First-principles data

r²SCAN run on extra aluminum atom in sp² amorphous BN, charge +1, mean over cells (remark: the glass is a bond-switching model) finished: distortion energy of the amorphous matrix at the saddle point for migration = 0.10 eV
r²SCAN run on Rh interstitial in hydrogenated amorphous silicon nitride (a-SiN:H, 20 at.% H), charge 0, mean over cells (remark: the glass is a bond-switching model) finished: distortion energy of the amorphous matrix at the saddle point for migration = 1.39 eV